Calculated properties

Ba2B2O5 (space group Pbcn) was studied in DFT-r2SCAN, where its formation energy from the elements equals -2.95 eV/atom.

Within DFT-r2SCAN, Hf$_{4}$TiTe$_{4}$ (space group #87) is found to have a formation energy from the elements of -0.72 eV/atom.

Cd$_{3}$Zn$_{5}$O$_{8}$ (space group #26) was studied in DFT-HSE06, where its formation energy from the elements equals -1.34 eV/atom.

ScTiTa$_{2}$C$_{3}$N (space group #129) was studied in DFT-r2SCAN, where its formation energy from the elements equals -1.14 eV/atom.

Within DFT-r2SCAN, TaPt$_{3}$ (space group #194) is found to have a formation energy from the elements of -0.74 eV/atom.

NaInO$_{2}$ (space group #166) was studied in DFT-r2SCAN, where its formation energy from the elements equals -1.88 eV/atom.

Within DFT-HSE06, AgAlGeS4 (space group I-4) is found to have a formation energy from the elements of -0.68 eV/atom.

HgUO$_{4}$ (space group #166) was studied in DFT-r2SCAN, where its formation energy from the elements equals -2.25 eV/atom.

Sc4Sb3Te (space group Cmmm) was studied in r2SCAN+rVV10, where its formation energy from the elements equals -1.21 eV/atom.

Within r2SCAN+rVV10, ZnVO3F (space group C2/m) is found to have a formation energy from the elements of -2.40 eV/atom.

MnZr(BO3)2 (space group R-3) was studied in r2SCAN+U, where its formation energy from the elements equals -2.92 eV/atom.

Within r2SCAN+rVV10, CaInPTe (space group #186) is found to have a formation energy from the elements of -0.91 eV/atom.

Mg3CrO4(SO4)2 (space group I41/amd) was studied in DFT-r2SCAN, where its formation energy from the elements equals -2.09 eV/atom.

Within HSE06+D3, Ru$_{5}$Os$_{3}$PdPt (space group #6) is found to have a formation energy from the elements of 0.00 eV/atom.

Within DFT-r2SCAN, Co$_{8}$Al$_{7}$ (space group #164) is found to have a formation energy from the elements of -0.49 eV/atom.

K$_{15}$N$_{16}$O$_{16}$BrF$_{32}$ (space group #1) was studied in r2SCANh, where its formation energy from the elements equals -1.36 eV/atom.

MgWN$_{2}$ (space group #160) was studied in DFT-r2SCAN, where its formation energy from the elements equals -1.03 eV/atom.

Within DFT-r2SCAN, ScZrCo2Si2 (space group P21/m) is found to have a formation energy from the elements of -0.81 eV/atom.

Within r2SCAN+rVV10, Er6IrI10 (space group P-1) is found to have a formation energy from the elements of -1.45 eV/atom.

Within DFT-HSE06, Mg2HfSn3I14 (space group P1) is found to have a formation energy from the elements of -0.85 eV/atom.

Cu2WTe4 (space group P-42m) was studied in r2SCAN+rVV10, where its formation energy from the elements equals -0.04 eV/atom.

Within DFT-HSE06, Na$_{2}$MgGeO$_{4}$ (space group #82) is found to have a formation energy from the elements of -2.07 eV/atom.

Within DFT-r2SCAN, Y$_{4}$HfN$_{5}$ (space group #166) is found to have a formation energy from the elements of -1.94 eV/atom.

Within r2SCAN+rVV10, Sc8Te7 (space group I4/mmm) is found to have a formation energy from the elements of -1.15 eV/atom.

HgBiAs (space group #156) was studied in r2SCAN+rVV10, where its formation energy from the elements equals 0.05 eV/atom.

ThPS (space group #129) was studied in r2SCAN+rVV10, where its formation energy from the elements equals -1.79 eV/atom.

Within r2SCAN+rVV10, InOCl (space group #59) is found to have a formation energy from the elements of -1.72 eV/atom.

Within DFT-r2SCAN, CaNd$_{2}$Ga$_{2}$O$_{7}$ (space group #36) is found to have a formation energy from the elements of -2.93 eV/atom.

Within DFT-r2SCAN, Sc$_{2}$Th$_{5}$S$_{8}$ (space group #71) is found to have a formation energy from the elements of -2.07 eV/atom.

Within DFT-HSE06, SrCu$_{16}$Be$_{7}$Ge$_{7}$SiSe$_{32}$ (space group #111) is found to have a formation energy from the elements of -0.51 eV/atom.

Within DFT-r2SCAN, KTi4Mo2N7 (space group P-3m1) is found to have a formation energy from the elements of -1.32 eV/atom.

Within r2SCAN+rVV10, TlBiGeTe$_{3}$ (space group #164) is found to have a formation energy from the elements of -0.18 eV/atom.